trigonal TiWC (space group No. 156) was studied in DFT-PBEsol (remark: doubtful), where its basal-plane ρe-ph at room temperature equals 75.55 micro-ohm cm, its e-ph resistivity at room temperature (I ∥ c) equals 53.93 micro-ohm cm, its dimensionless electron–phonon coupling λel-ph equals 0.189 and its electron mean free path λ (300 K) equals 6.649 nm. Within DFT-r2SCAN, layered LiRhO2 is found to have a calculated energy gap of 1.84 eV. Nb2AlC MAX phase (space group No. 194) was studied in DFT-PBE, where its electronic DOS in a window of about ±0.2 eV centered on the Fermi energy equals 0.406 states/eV per atom. rhombohedral TlYTe2 (space group No. 166) (on the lattice of KYTe2) was studied in DFT-r2SCAN, where its directionally averaged hole effective mass (harmonic mean) equals 0.206 mₑ. cubic PtCu3 (space group No. 221) was studied in EAM (force field), where its volume per atom equals 11.8 Å3/atom. Cu4BrCl3 (space group P-43m) was studied in PET-OMAD-S (machine-learned potential), where its bulk modulus B equals 61 GPa. tetragonal LaRuSi3 (space group No. 107) was studied in DFT (LDA), where its volume per atom equals 17.5 Å3/atom. cubic Rb (space group No. 229) (+1.6% biaxial strain in the (001) plane) was studied in DFT-PBEsol, where its product of resistivity and electron mean free path in the ab plane equals 24.81 10⁻¹⁶ Ω m² and its bulk resistivity × MFP, c direction equals 24.79 10⁻¹⁶ Ω m². Within DFT-HSE06, B1 CaS (at 4 GPa) is found to have a calculated energy gap of 3.38 eV. When CaS (Fm-3m) at ambient pressure is measured, the band gap is 4.4 eV. InP (+2% biaxial strain in the (111) plane) was studied in DFT-r2SCAN, where its calculated minimum direct band gap equals 0.731 eV. Measurements on unstrained InP (sphalerite, F-43m) find a band gap of 1.3 eV. ZnSe (+2.4% biaxial strain in the (001) plane) was studied in DFT-PBEsol, where its E_strain equals 5.773 meV atom⁻¹ and its avg. in-plane stress (+ = tension) equals 1.745 GPa. Heusler HfCu2Al (space group Fm-3m) was studied in DFT-PBEsol, where its volume per atom equals 14.4 Å3/atom. Within DFT-PBEsol, tetragonal Ga2AlNAs2 (space group No. 119) (+2% biaxial strain in the (001) plane) (remark: doubtful: the gap is so narrow that the bands may be crossed or inverted) is found to have a calculated energy gap of 0.11 eV. B2 ZnAu (space group Pm-3m) was studied in DFT (LDA), where its electronic DOS in a window of about ±0.2 eV centered on the Fermi energy equals 0.227 states/eV per atom and its mean magnitude of the group velocity on the Fermi surface equals 15.37 10⁵ m/s. cubic Li3Sb (space group No. 225) (+1.6% uniaxial strain along [110], other dimensions held) was studied in PBEsol+D3, where its calculated energy gap equals 0.63 eV. In experiments on unstrained Li3Sb (β, Fm-3m), the band gap is 1.25 eV. trigonal Nb2TaC3 (space group No. 164) was studied in DFT-PBEsol, where its volumetric mass density equals 10.14 g/cc, its avg. NN distance rNN equals 2.216 Å, its lattice parameter along the a axis equals 3.144 Å, its c-axis length equals 7.707 Å and its average Nb-site bond length (6 nearest neighbors) equals 2.228 Å.